Q: What does DFT (PBEsol) give for Li₄SO₃ (P3m1, trigonal) (remark: doubtful: the cell and its end members may not have kept one structure)?
A: The mixing enthalpy with respect to P63/mmc LiO and P63/mmc LiS is 84.31 meV/atom.